Simulation summary

## ordered Cs4.5K1.5MnW2O12 (P1)
r2SCAN+U results
first-stage gravimetric O2 release capacity: 0.9 %

## Ti3GeN (Cmcm)
DFT (r2SCAN) results
elongation of the equilibrium crystal shape: 1.23
equilibrium morphology flatness: 1.02
area fraction of the dominant facet family in the Wulff shape: 54 %
area-averaged γ of the equilibrium crystal shape (ECS): 1.98 J/m²
ΔE_f (5 nm particle): -1.046 eV per atom
sphericity Ψ of the equilibrium particle shape: 0.90

## Ni3GeSi5 (Cmce)
DFT (r2SCAN) results
mean atomic volume: 13.2 A^3/atom

## Sn6Cu5Ni2Sb2 (P-3m1)
DFT (r2SCAN) results
crystal density: 8.17 g/cm³
E_compound − E_competing phases: 42 meV atom⁻¹
cohesive energy (E_coh): 3.59 eV per atom
density of states at the Fermi level: 0.33 per eV per atom

## Ga3AsS3 (R3m)
DFT (r2SCAN) results
total magnetic moment per atom: 0.00 μ_B/atom

## V2CuO6 (Cmce)
hybrid DFT (HSE06) results
calculated min. direct gap: 2.69 eV

## Al9Ir9Ba2 (P4/nmm)
DFT (r2SCAN) results
crystal density: 10.90 g/cm³
E_compound − E_competing phases: 21 meV atom⁻¹
cohesive energy (E_coh): 5.94 eV per atom
density of states at the Fermi level: 0.20 per eV per atom

## Mn2KN2 (I4/mmm)
DFT (r2SCAN) results
area-averaged γ of the equilibrium crystal shape (ECS): 0.51 J/m²
equilibrium morphology flatness: 1.94
elongation of the equilibrium crystal shape: 1
ΔE_f (5 nm particle): -0.368 eV per atom

## Ga2Cs3BTe2S4 (C2/c)
r2SCAN+rVV10 results
calculated min. direct gap: 2.52 eV

## La2O6Se (C2/c)
hybrid DFT (HSE06) results
E_compound − E_competing phases: -84 meV atom⁻¹

## ZnBeS2 (Pmn21)
hybrid DFT (HSE06) results
HSE06 hole complexity factor: 4.6
hole mass m_h along the lowest-mass direction with the HSE06 hybrid functional: 0.28 mₑ
minimum vertical separation between the two highest valence bands near the VBM (HSE06): 0.15 eV
assured HSE06 complexity factor for holes: 3.4
assured hole density-of-states effective mass (HSE06): 1.45 mₑ

## VCdO3Cl (Pnma)
r2SCAN+rVV10 results
mean atomic volume: 14.8 A^3/atom

## Y8C3N12 (P21/m)
hybrid DFT (HSE06) results
total magnetic moment per atom: 0.00 μ_B/atom

## Lu8Zr7N6 (R3m)
DFT (r2SCAN) results
remark: the magnetic order is undecided
largest site-resolved magnetic moment: 0.20 μ_B
volume magnetization μ_0M: 0.02 T
magnitude of the spin polarisation P at the Fermi energy: 15 %
ferromagnetic stabilization energy relative to the lowest competing magnetic order: 1 meV per magnetic atom

## Ni2B (Fddd)
DFT (r2SCAN) results
crystal density: 8.31 g/cm³
E_compound − E_competing phases: 24 meV atom⁻¹
cohesive energy (E_coh): 5.43 eV per atom
density of states at the Fermi level: 0.62 per eV per atom
experiment: Ni2B (I4/mcm): density 7.9 g/cm³ (298 K)

## spinel Fe2GeO4
hybrid DFT (HSE06) results
E_form: -1.68 eV per atom